## Pb₂ZnSSe₂ [Cmc2₁]
PET-MAD-S 1.6 (machine-learned potential) results
K0: 19 GPa

## Y₂ZrCu₆ [P6/mmm]
MN15-L results
near-Fermi-level density of states (DOS, window half-width ≈ 0.2 eV): 0.717 states/eV per atom

## Ga3AlP2SbAs [P1], at 1 GPa
HSE results
computed direct band gap: 1.074 eV

## Cd₂Nb₂O₇ [C2/m]
DFT-LDA results
remark: doubtful: it includes the strain energy of another functional's geometry
formation energy: -2.39 eV/atom

## TiAg₂Al [P4/mmm]
r²SCAN results
theoretical density: 7.258 g/cc
avg. NN distance rNN: 2.780 Å
length of lattice vector a: 2.975 Å
lattice constant c: 7.514 Å
⟨dNN⟩ (Ag site, 13-fold coordination): 2.922 Å

## Co₂Ni₂Cu₃ [Imm2]
MACE-MPA-0 (machine-learned potential) results
shear modulus (VRH average): 75.43 GPa
Hill-averaged Young's modulus: 196.7 GPa
polycrystalline Poisson's ratio ν (Hill average): 0.304
polycrystalline P-wave velocity: 5.489 km s⁻¹
aggregate shear-wave velocity VS: 2.913 km s⁻¹
Debye temperature from elastic wave velocities: 431.1 K

## BeAg₂GeS₄ [I4̄]
DFT-LDA results
remark: doubtful: it includes the strain energy of another functional's geometry
formation energy: -0.50 eV/atom

## Pb3ZrTi2O9 [Pm], +1.6% uniaxial strain along [001]
r²SCAN results
length of lattice vector a: 5.806 Å
b: 3.966 Å
lattice constant c: 9.127 Å
theoretical density: 7.783 g/cc
avg. NN distance rNN: 2.024 Å
distance from zirconium to the closest atom in its first coordination shell: 1.968 Å

## CdS [R3m]
r²SCAN results
computed band gap: 1.60 eV
expt.: CdS (phase not stated): band gap 2.42 eV (direct, bulk)

## Zn₃PrBi₂ [P3̄m1]
GGA-PBEsol results
net spin moment: 0.42 μB/atom

## ScAl₂Ga₆ [P6/mmm]
MACE-MPA-0 (machine-learned potential) results
remark: doubtful: it relaxed to a cell whose proportions differ from the given one's by over 8%
mean atomic volume: 17.6 Å³/atom

## Sn₂HfSSe₅ [P3m1]
rVV10 results
me*: 0.41 m₀

## NbW [Amm2]
r²SCAN results
near-Fermi-level density of states (DOS, window half-width ≈ 0.2 eV): 0.650 states/eV per atom

## Cs₄TiVF₁₀ [C2/m]
GGA-PBEsol results
mean atomic volume: 20.3 Å³/atom

## LiCuZnHfS4 [P222], -2% uniaxial strain along [010]
PET-MAD-S 1.6 (machine-learned potential) results
mean atomic volume: 20.3 Å³/atom

## MgPbZn2Se4 [I-42m], on the lattice of MgCdZn2Se4
DFT-LDA results
computed band gap: 0.91 eV

## Y4Hf3 [I4/mmm], +1% biaxial strain in the (001) plane
HSE results
mean atomic volume: 28.8 Å³/atom

## cubic Cs₂TiI₆
DD-RSH-CAM results
computed direct band gap: 2.929 eV

## VSe₂ [P3̄m1], collinear AFM, moments changing sign from one (0001) plane to the next
AM05+SOC results
near-Fermi-level density of states (DOS, window half-width ≈ 0.4 eV): 0.675 states/eV per atom
maximum spin magnetic moment on a single atom: 0.208 μ_B
highest atom-resolved orbital moment mL in absolute value: 0.002 μ_B

## HfNb₂P [Cmcm]
WC results
near-Fermi-level density of states (DOS, window half-width ≈ 0.2 eV): 0.456 states/eV per atom

## CuIn5 [P4/mmm], -4.5% biaxial strain in the (100) plane
r²SCAN results
lattice constant c: 12.97 Å
theoretical density: 7.797 g/cc
avg. NN distance rNN: 2.940 Å
distance from indium to the closest atom in its first coordination shell: 2.823 Å
maximum first-shell In–neighbour separation r_max: 3.426 Å
strain component in the direction normal to (100): 7.001 %

## La₃TiAl₂O₉ [P3̄m1], (112̄0) biaxial strain, ε = -3%
GGA-PBEsol results
mean atomic volume: 10.8 Å³/atom

## LiSb₃O₄Cl₂ [Amm2]
PBEsol+D3(BJ) results
remark: doubtful: it includes the strain energy of another functional's geometry
formation energy: -1.53 eV/atom

## C₄H₁₂F₄O₂Te₂Sn₂ [P1̄]
rVV10 results
K0: 16 GPa